First-principles data

crystal	space group	system	expt.	functional	remark	result
cubic HgCd3Se4	#215	-	-	HSE06+D3	-	formation energy -0.58 eV/atom
cubic Nb3Ni	#225	-	-	r²SCAN+rVV10	-	bulk modulus 183 GPa
SrGa2O(BO3)2	R-3c	-	-	TASK	-	theoretical band gap 6.36 eV
tetragonal AgAlSiSe4	#82	-	-	DD-r²SCANH with spin-orbit coupling	-	theoretical band gap 3.59 eV
A15 Nb3Pb(100)	-	-	-	r²SCAN	on (100), next to Nb	barrier to splitting gaseous CH4 in r2SCAN 0.088 eV; barrier to splitting adsorbed CH4 in r2SCAN 0.29 eV; transition-state energy for splitting CH4 in r2SCAN 0.09 eV; energy of CH4's fragments side by side in r2SCAN -1.65 eV
MnNi6Al	P4/mmm	-	-	r²SCAN	-	shear modulus 98 GPa; Young's modulus 250 GPa
trigonal Ga4V2O9	#165	ion: H, by: interstitial, directions: 1	-	a learned potential (on structures that it relaxed and DFT didn't)	-	migration barrier for interstitial H along the easiest path, by a learned potential 0.774 eV
cubic titanium trialuminide	-	compare: structure	TiAl3 (I4/mmm): formation enthalpy = -145.2 kJ/mol (from fcc Al and alpha-Ti)	DFT-LDA	-	volume in LDA 14.96 Å³ per atom; formation energy in LDA -0.388 eV per atom